Computed values

hybrid DFT (HSE06) gives interstitial O near the interface of amorphous SiO2 on amorphous InGaZnO4 (model 2) (0.4 Å into the amorphous SiO2 from interface 2, bonded to 2 O at charge +2, bonded to 1 Si + 2 Zn at charge -2) (remark: one site in one model; includes a wider rearrangement of the stack; this method missed its lab check) a transition level above valence band of amorphous InGaZnO4 (0/-1) of 1.50 eV, a transition level below conduction band of amorphous InGaZnO4 (0/-1) of 1.13 eV, a transition level above valence band of amorphous SiO2 (0/-1) of 2.25 eV and a transition level below conduction band of amorphous SiO2 (0/-1) of 5.22 eV.
transition-state theory with Eckart tunneling on CCSD(T)//ωB97X-D3(BJ) gives the gas-phase oxidative addition IrCp + NH3 → IrH(NH2)Cp (remark: the same calculation in ωB97M-V missed its lab check on rates; in ωB97M-V at 300 °C it's limited by collisions, so only an upper bound; needs a change of spin, so may be far slower; overstated, as the saddle lies below the reactants; may be far slower at low pressure; strong spin-orbit coupling is left out; its basis overbinds saddles with such heavy atoms, so the barrier is probably too low) a log10 of the rate constant in cm³ molecule⁻¹ s⁻¹ (100 °C, triplet path, high-pressure limit) of -9.3, a log10 of the rate constant in cm³ molecule⁻¹ s⁻¹ (200 °C, triplet path, high-pressure limit) of -9.2, a log10 of the rate constant in cm³ molecule⁻¹ s⁻¹ (300 °C, triplet path, high-pressure limit) of -9.2 and a log10 of the rate constant in cm³ molecule⁻¹ s⁻¹ (400 °C, triplet path, high-pressure limit) of -9.1.
r2SCAN ΔSCF on r2SCAN+rVV10 geometries predicts that a surface Si atom (bonded to 3 N, and to O of the adsorbate; 0.2 Å below the adsorbate-free surface's top heavy atom; one of 2 alike) beside intact adsorbed dicobalt hexacarbonyl tert-butylacetylene on bare β-Si3N4(0001) (coverage 0.67 per nm²) (remark: its lab check passed, but had no case like this; the surface is metastable, as it has a lower form; partly dissociated, with a bond stretched by over 18%; at best metastable, as a reacted form is lower; a bond of the surface opens) has a core-level Si 2p3/2 binding energy (from the vacuum level of the adsorbate-free surface, calibrated to one measured line) of 106.60 eV, a core-level Si 2p3/2 binding-energy shift (relative to the substrate's own line) of -0.21 eV, an initial-state part of the Si 2p3/2 shift (relative to the substrate's own line) of -0.28 eV and a final-state (screening) part of the Si 2p3/2 shift (relative to the substrate's own line) of 0.07 eV.
r2SCAN ΔSCF on r2SCAN+rVV10 geometries predicts that a C atom (bonded to H and 2 C, and to O of the surface) of intact adsorbed CpH on Ru(0001)-(2×2) with 0.25 ML of O in hcp sites (θ = 0.99 nm⁻²) (remark: its lab check passed, but had no case like this; a bond of the surface opens) has a core-level C 1s binding energy (from the Fermi level, calibrated to one measured line) of 285.65 eV.
transition-state theory on PBEsol with r2SCAN+rVV10's prefactor gives a single Ir adatom on a pseudomorphic Cu monolayer on Ir(111) (remark: not checked against measurements; it's partly embedded in the top layer; the added element's arrangement is assumed) a rate per path of hopping in the easiest direction (25 °C) of 4.5 s⁻¹, a rate per path of hopping in the easiest direction (100 °C) of 1200 s⁻¹, a rate per path of hopping in the easiest direction (250 °C) of 750000 s⁻¹ and a rate per path of hopping in the easiest direction (400 °C) of 2.6e+07 s⁻¹.
RPBE//r2SCAN+rVV10 gives the reaction C2H2(g) → C2H2* (addition to dangling bonds; one C atom bonds to each site) at the two atoms of one dimer (bare Ge and bare Ge) on otherwise chlorine-terminated Ge(001) 2x1 surface (slab model with a 2.56 nm² lateral cell) (remark: r2SCAN+rVV10 missed its lab check on barriers) an activation barrier (from the adsorbed state) of 0.21 eV, a transition-state energy (relative to the separated reactants) of -0.02 eV and a reverse barrier of 1.34 eV.
harmonic transition-state theory on optB88-vdW//rev-vdW-DF2 gives the reaction Al(EtCp)(CH3)2* → Al(EtCp)(CH3)* + CH3* on Al-terminated Ni2Al3(10-11) (remark: the same calculation in rev-vdW-DF2 missed its lab check on barriers; an adsorbate's ring lies on the surface, and has nearly left its metal; the saddle has no imaginary mode on a rigid slab; the saddle is mainly another motion than the bond's breaking; further bonds break past the saddle) a log10 of the forward rate constant in s⁻¹ (200 °C) of 10.2, a log10 of the forward rate constant in s⁻¹ (300 °C) of 10.5, a log10 of the forward rate constant in s⁻¹ (400 °C) of 10.7 and a log10 of the backward rate constant in s⁻¹ (300 °C, per site at unit coverages) of 8.6.
r2SCAN with a full core hole gives an O atom (neighbours Ga at 1.90 Å (which has 4 O), Ga at 1.90 Å (4 O), Zn at 2.00 Å (4 O), Zn at 2.15 Å (4 O)) in In-Ga-Zn oxide (amorphous, 2:3:1 metal atomic ratio) (sample 8, generated by quenching, no defect introduced, smeared by 1 eV, energy axis anchored to the peak position measured for ZnO) (remark: such values missed their lab check; a learned potential made the glass) an onset of the O K-edge absorption (where the cross-section reaches 0.25 Mb) of 533.15 eV, a centroid of the O K-edge absorption (over 528 to 548 eV) of 538.66 eV, a peak energy of the O K-edge absorption (1st of 2 peaks) of 535.4 eV and a peak energy of the O K-edge absorption (2nd of 2 peaks) of 540.9 eV.
RPBE gives the CsCl-type RhAl(110) / 7 atomic planes of N-terminated rock-salt TaN(111) / CsCl-type RhAl(110) junction (listed from the bottom up, matched at 8:12:8 surface cells, strained by up to 2.9%, each crystal's close-packed rows turned from the last one's by 7° then 7°) (remark: the same calculation in r2SCAN missed its lab check; an idealized interface; a layer is distorted or partly rebuilt; counted to the lower form of the bare face) a work of adhesion (between the lower RhAl and the TaN) of 0.94 J/m² and a work of adhesion (between the TaN and the upper RhAl) of 0.88 J/m².
optB86b-vdW on r2SCAN geometries predicts that Na migration by the vacancy mechanism in Ni3Si in Pm-3m (on Ni's site, paired with a vacancy of Ni) (remark: not checked against measurements; an upper bound; activation energies built on it missed their lab check) has a migration barrier (in all three dimensions) of 1.21 eV and a top of the highest hop in which the guest moves (above the lowest guest-vacancy pair) of 1.20 eV.
RPBE on rescaled rev-vdW-DF2 geometries predicts that F absorbed interstitially just beneath the RhAl(110) surface with Al/Rh termination (F adlayer at 10.6 at./nm² (8 at./cell), most weakly held atom buried at its energetically preferred site 2.15–4.3 Å down, rest of the layer still on the surface) (remark: the same calculation in rev-vdW-DF2 missed its lab check on pure metals; the layer reconstructs the surface, and other reconstructions may be lower; metastable, as a structure with a displaced host atom lies over 1 eV lower; reference state: metastable, as a structure with another adatom moved lies lower) has an energy relative to F on the surface of 4.07 eV.
r2SCAN+rVV10 gives a-HfAl₂O₅ (remark: a learned potential made the glass) a density of 5.83 g/cm³.
optB88-vdW//rev-vdW-DF2 predicts that the reaction Al(CH3CH(CH2)CH3)3F* + ZrF3* → Al(CH3CH(CH2)CH3)2F* + Zr(CH3CH(CH2)CH3)F3* on Al-terminated D023-ZrAl3(110) (remark: the same calculation in rev-vdW-DF2 missed its lab check; the barrier may be too low, as DFT didn't follow the whole path) has an activation barrier from the separately adsorbed reactants of 0.25 eV.
DFT (PBEsol) gives the band of the symmetric C-H stretch of CH3 bonded to three Mo (one mode per cell) at the reacting site before the step Me* → CH2* + H* (earlier: Me is adsorbed alone) on pristine Mo(110) (computational cell 1.1 nm² in area) a mean length of the stretching bonds of 1.137 Å.
r2SCAN on HSE06 geometries predicts that a Li substitutional on Zn neighboring a W substitutional on In in IGZO (InGaZnO₄) in P2/m (Ga and Zn ordered in rows, charge 0, spin 1, on the In site with 6 O at a mean 2.19 Å, about C1 symmetry, nucleus: O with 1 W at 1.98 Å, 1 Li at 2.05 Å and 2 In at 2.17 to 2.21 Å, 1.98 Å from the atom with the most spin) (remark: sensitive to the k-mesh; in a test radical the isotropic part was over 25% off the all-electron value) has an isotropic ¹⁷O hyperfine coupling a of -6.21 MHz and an axial ¹⁷O hyperfine coupling b (A∥ = a + 2b) of -3.49 MHz.
PBEsol ΔSCF on r2SCAN geometries gives an O atom (bonded to 2 Si at 1.62 Å with an angle of 126°; 3.4 Å from the defect's centre; 4.2 Å into the amorphous SiO2 from the electrode's outer plane) at interstitial F (1.7 Å into the amorphous SiO2 from the electrode's outer plane) in a stack of Mo(110)/a-SiO₂/Mo(110) stack with 1.8 extra O atoms per nm² (remark: atoms' shifts narrowly missed their lab check; one small model of the interface; the stack has a lower, rebuilt form; the oxide's binding energies are probably too high) a core-level O 1s binding energy (from the Fermi level, calibrated to one measured line) of 532.46 eV.
r2SCAN on HSE06 geometries predicts that an O substitutional on N neighboring a Ti substitutional on Al in aluminum nitride (AlN) (charge +1, spin 1/2, about Cs symmetry, nucleus: Al with 4 N at 1.89 to 1.90 Å, 3.18 Å from the atom with the most spin, mean of 2 alike) has a quadrupole coupling eQVzz/h of ²⁷Al of 1.27 MHz and a net spin on the atom (in its Voronoi cell) of 0.004 electrons.
rev-vdW-DF2 gives the surface dissociation step CH₂OH* + * → HCHO* + H* on Al/Ru-terminated RuAl(110) a O-H distance in the transition state (breaking bond) of 1.27 Å, a magnitude of the transition state's imaginary frequency (rigid slab) of 1216 cm-1, a net Bader charge on the adsorbate in the transition state of -0.28 e and a zero-point correction to the forward barrier of -0.13 eV.
LAK ΔSCF on r2SCAN geometries predicts that a Ga atom (neighbours O at 1.86, 1.90 and 1.91 Å; H at 1.54 Å; nearest metal Zn at 3.09 Å; 1.54 Å from the defect) at interstitial H (charge -1; as H on metal; nearest metals Ga at 1.5 Å, Ga at 2.7 Å, Ga at 2.8 Å, Ga at 3.2 Å and Zn at 3.4 Å) in non-crystalline Ga-Zn oxide of metal composition Ga:Zn = 5:1 (remark: not checked against measurements; a learned potential made the glass; usually not the lowest form at this charge; without the cell's charged background, about 0.2 eV higher per unit of positive charge) has a core-level Ga 2p binding-energy shift (relative to its element's mean in the defect-free film) of 0.12 eV.
hybrid DFT (HSE06) gives a W substitutional on Al in ordered In₀.₂₅Al₀.₇₅P in P-43m (chemically ordered alloy) a lowest stable charge of -1 e.
r2SCAN+rVV10//rev-vdW-DF2 gives the reaction Al(C₂H₅)₃I* → Al(C₂H₅)₂I* + C₂H₅* on Al/Cu-terminated η2-CuAl(001) (axes b < c < a) (remark: this method puts whole depositions too far uphill) a reaction energy (each species adsorbed separately) of -0.77 eV.
DFT (r2SCAN) predicts that gallium(III) oxide (Ga₂O₃) in R-3c (corundum-type, [2-1-10] tensile loading, remaining stresses kept at zero) (remark: this method missed its lab check; in r2SCAN an instability sets in before the peak) has an ideal tensile strength (first peak of the true stress) of 25.5 GPa and a ratio of the ideal strength to the Young's modulus of 0.085.
LAK on r2SCAN+rVV10 geometries gives Mo-site-doped 2H-MoTe₂ (P63/mmc) with an atomic ratio Re/(Mo + Re) of 2% (2.6×10²⁰ cm⁻³) (bulk vdW solid, neutral dopant array, undoped-host lattice parameters from r2SCAN+rVV10, site point group mm2, SOC off) (remark: not checked against measurements; another form is close in energy, and other methods may prefer it) an energy of the conduction valley at K relative to the band edge (undoped host) of 0.171 eV, a change on doping in the energy of the conduction valley at K relative to the band edge of -0.016 eV, a depth of the valence valley at K below the valence band edge (undoped host) of 0.025 eV and a change on doping in the depth of the valence valley at K below the valence band edge of -0.005 eV.
a mean-field microkinetic model on r2SCAN+rVV10//rev-vdW-DF2 (worse than guessing on published processes) gives thermal ALD of CoSi2 on Co/Si-terminated CoSi2(110) from CoCp(CO)2, then SiH2Cl2 (doses: 10 Pa for 2 s then 100 Pa for 10 s, with 5 s purges) (remark: this model missed its lab check; the precursor already loosens a ligand as it lands; the model has no sink for the precursor's carbon, so any that stays limits growth; some by-products' volatility is assumed; saturation is unsure, as dense layers rebuild the surface; no growth of CoSi2, with solid C favoured; that may be false, as this functional puts deposition too far uphill) a net Co growth per cycle (200 °C) of 0.00 atoms/nm², a net Si growth per cycle (200 °C) of 0.00 atoms/nm², a net Co growth per cycle (300 °C) of 0.00 atoms/nm² and a net Si growth per cycle (300 °C) of 0.00 atoms/nm².
DD-r2SCAN predicts that Be on Ga's site next to P on N's site in wurtzite GaN in P63mc (in its lowest form at each charge) (remark: not checked against measurements) has a relaxation volume (charge +1, Fermi level at the valence band top) of 7.1 Å³, a relaxation volume (charge +1, Fermi level at the conduction band bottom) of 13.1 Å³, a slope of the formation energy with tensile biaxial strain in the (001) plane (charge +1, Fermi level at the valence band top) of -95 meV/%, a slope of the formation energy with tensile strain under uniaxial stress along [100] (charge +1, Fermi level at the valence band top, minimum over orientations) of -145 meV/% and a slope of the formation energy with tensile strain under uniaxial stress along [100] (charge +1, Fermi level at the valence band top, maximum over orientations) of 92 meV/%.
HISS predicts that oxygen vacancy with incorporated chlorine near the interface between amorphous HfO₂ and the amorphous SiO₂ beneath it (d_int = 0.3 Å (in a-HfO₂, from interface #1)) (remark: one site in one model; the same calculation in HSE06 missed its lab check) has a transition level above valence band of amorphous HfO2 (+1/-1) of 4.49 eV.
hybrid DFT (HSE06) gives Ba/W co-substituted Pca2₁ HfO₂ (Ba on 3.12% of cation sites, W on 3.12% of cation sites) (at zero stress, single quasirandom Hf₃₀BaWO₆₄ supercell without domain walls, tensor axes: 1 long axis, 3 along P (P = 0 in fluorite)) (remark: not checked against measurements) an elastic constant C44 of 91 GPa, an elastic constant C55 of 73 GPa and an elastic constant C66 of 119 GPa.
PBEsol ΔSCF on r2SCAN+rVV10 geometries gives an F atom (in F5Mo; bonded to Mo; F-Mo 1.87 Å) of reacted MoF6 (split into F5Mo (on O) and F (on Hf)) on aminated monoclinic HfO₂(001) slab with 3.8 NH₂ and 3.8 OH per nm², both in bridge sites (θ = 0.95 nm⁻²) (remark: not checked against measurements; the surface is metastable, as it has a lower form; other products may be lower; less sure, as electrons probably drifted into a level that the hole pulls down) a core-level F 1s binding-energy shift (relative to F bonded to Mo in gaseous MoF6) of -4.49 eV.
TASK on r2SCAN geometries gives the F-43m GaAs host with boron incorporated at 1.56% of the gallium lattice positions (3.4×10²⁰ cm⁻³) (without spin-orbit coupling, periodic arrangement of neutral dopant atoms, undoped bulk r2SCAN cell dimensions) (remark: not checked against measurements) a dopant scattering potential for electrons (rms matrix element times cell volume, between states 0.96 Å⁻¹ apart and 0.43 eV from the band edge) of 130 eV Å³.
ωB97M-V//ωB97X-D3(BJ) predicts that the gas-phase dissociation SbH(tBu)2 → SbH(tBu) + tBu (remark: not checked against measurements) has a bond dissociation energy at 0 K of 2.02 eV.
rev-vdW-DF2//r2SCAN+rVV10 gives the reaction Cl* → Cl(g) (desorption of a radical) at a surface Ga atom on otherwise adsorbate-free GaSb(110) surface (an adjacent Sb free of adsorbates, cell area 1.58 nm²) (remark: not checked against measurements) a desorption energy of 3.00 eV.
LAK on r2SCAN geometries predicts that cubic In₂O₃ (space group Ia-3) in which Tl replaces 1.56% of the In atoms (4.8×10²⁰ cm⁻³) (neutral impurity under periodic boundary conditions, site surrounded by 6 O, site-symmetry group 2, cell held at the undoped r2SCAN lattice, without spin-orbit coupling) (remark: not checked against measurements; another form is close in energy, and other methods may prefer it) has a band velocity relative to the undoped band's (corrected for the array's band folding, conduction band, at the level that one electron per dopant would reach) of 0.99, a spectral weight kept by the unfolded band (conduction band, at the level that one electron per dopant would reach) of 97 %, a share of the band on Tl (conduction band, at the level that one electron per dopant would reach) of 3.5 % and a share of the band on the replaced atom before doping (conduction band, at the level that one electron per dopant would reach) of 0.9 %.